Simulation summary

cubic Li2PtGa [F-43m, no. 216] was studied in r²SCAN, where its avg. Bader charge (Li) equals 0.85 e, its avg. Bader charge (Pt) equals -1.80 e and its avg. Bader charge (Ga) equals 0.11 e.

Sc3Ir2Ga4 [C2/m] was studied in r²SCAN, where its average atomic basin volume of scandium from Bader analysis equals 10.8 Å³, its average atomic basin volume of iridium from Bader analysis equals 25.3 Å³ and its average atomic basin volume of gallium from Bader analysis equals 17.5 Å³.

rhombohedral Cs2TlIn3F12 [R-3m, no. 166] was studied in r²SCAN, where its In 5s electron count per atom (filled states) equals 0.4, its band center ε_5s − E_VBM of occupied In states equals -5.47 eV, its In 5p electron count per atom (filled states) equals 0.5, its band center ε_5p − E_VBM of occupied In states equals -3.84 eV, its F 2p electron count per atom (filled states) equals 5.6 and its band center ε_2p − E_VBM of occupied F states equals -2.59 eV.

Within r²SCAN, tetragonal CaGa2Bi [P4/mmm, no. 123] is found to have an unscreened Drude plasma energy of 6.68 eV, a minimum unscreened ħω_p over polarizations of 6.39 eV, a lowest plasmon energy of 12.49 eV, a plasmonic quality factor −ε1/ε2 at 633 nm of 0.89, an absorptance averaged over the solar spectrum in the opaque limit of 22 % and a daylight transmittance of a 10 nm film of 19 %.